Simulation summary

Crystal, Space group, System, Functional, Remark, Substitution energy [eV]
α-W2La2O9, -, "Hf_{W} center (5-fold site), substituted fraction x = 1/4", r²SCAN+D3(BJ), -, 1.27
D024 Pd3Ti, -, "Sb_{Pd} center (site 2 of 2), substituted fraction x = 1/36", r2SCAN, -, 1.36
Y2FePt3Ge4, P-4m2, "Pd substituting for Pt (4-fold site), 1 in 12", PBEsol, -, 0.31
AlGa2Hf2, P4/mbm, "Sc_{Hf} center, substituted fraction x = 1/16", PET-OMAD-S (machine-learned potential), -, -0.40
VRh6Al, P4/mmm, "Ni substituting for Rh (site 2 of 2), 1 in 24", PBEsol, -, 0.16
Cs3As, P6_3cm, "Sn_{As} center, substituted fraction x = 1/6", PBEsol, -, 1.23
ZrTiSe4, P2/m, "Sc substituting for Zr, 1 in 4", rVV10, -, -0.16
Ta4CuTe4Se4, I-4m2, "W substituting for Ta, 1 in 8", optPBE-vdW, -, 0.71
rhombohedral Bi2Se3, R-3m, "Sc_{Bi} center, substituted fraction x = 1/14", mBEEF, doubtful: it includes the strain energy of another functional's geometry, -3.79
sulvanite-type VCu3Te4, P-43m, "W_{V} center, substituted fraction x = 1/4", r²SCAN+D3(BJ), -, 1.96
FePt2Ni, P4/mmm, "V substituting for Ni, 1 in 8", SOGGA, doubtful: it includes the strain energy of another functional's geometry, -1.05
Ag2CdSiS4, Pmn21, "Ga substituting for Cd, 1 in 4", HSE06, doubtful: it includes the strain energy of another functional's geometry, 1.31
In2Zr6N, Fm-3m, "P_{N} center, substituted fraction x = 1/4", PBEsol, -, 1.73
α-GaAgO2, -, "Br_{O} center, substituted fraction x = 1/14", SevenNet-0 (machine-learned potential), -, 2.83
In2RhMg6, P31m, "Cd_{In} center, substituted fraction x = 1/12", optB88-vdW, doubtful: it includes the strain energy of another functional's geometry, -0.01
ZnSr2Sb2, Ibam, "Sn_{Sb} center, substituted fraction x = 1/12", N12, doubtful: it includes the strain energy of another functional's geometry, 1.13
chalcopyrite SnCdAs2, I-42d, "Ag_{Sn} center, substituted fraction x = 1/8", LDA, -, 1.94
MoRe3O12, Pmmm, "Ta_{Re} center (site 1 of 2), substituted fraction x = 1/6", r2SCAN, doubtful: two programs disagree under PBEsol, -4.42
CuCaO2, P4/mmm, "N_{O} center, substituted fraction x = 1/16", LDA, doubtful: it includes the strain energy of another functional's geometry, 4.32
InRhIrTi, I-4m2, "Mo_{Ti} center, substituted fraction x = 1/8", HSE06, -, 2.81
Zn2HgS2Se, P3m1, "Ag_{Hg} center, substituted fraction x = 1/4", r2SCAN, -, 0.69
Na3ScF6, P21/c, "H substituting for F (site 1 of 3), 1 in 24", HSE06, -, 5.21
Nb3TaAsP3, Cm, "Sb_{P} center (site 5 of 6), substituted fraction x = 1/12", HSE06, doubtful: it includes the strain energy of another functional's geometry, 2.64
Mg3BN3, P4/mmm, "Fe_{B} center, substituted fraction x = 1/8", PET-OMat-S (machine-learned potential), -, 3.31